{"compound": "a-Hf17Ti16.3O66.7", "method": "DFT-r2SCAN", "remark": "a learned potential made the glass", "static k value": 26.3}
{"compound": "amorphous Ge10Te58Se22S10", "method": "r2SCAN+rVV10", "remark": "a learned potential made the glass", "density (d) [g/cm³]": 5.013, "elastic modulus (E) [GPa]": 16.8, "average CN": 2.27, "average nearest-neighbor bond length [Å]": 2.587, "formation energy [eV per atom]": 0.0153}